First-principles data

Task: estimate the TASK result for H4NiO2I2 (space group Pmna, orthorhombic) (pressure: 2.5 GPa).
Answer: magnetization M 0.22 Bohr magnetons per atom

Task: estimate the revTPSS result for CaIn2Te4 (space group I422, tetragonal) (-3% equibiaxial strain in (001)) (remark: doubtful).
Answer: average electron effective mass 0.26 m_e

Q: What does SevenNet-l3i5 (machine-learned potential) give for Fe2Pt3Pd7 (space group C2/m)?
A: The mean atomic volume is 14.9 Å^3/atom.

Task: estimate the DFT-PBEsol result for Ti2Ta3V3 (space group Immm) (at 10 GPa).
Answer: mean atomic volume 14.8 Å^3/atom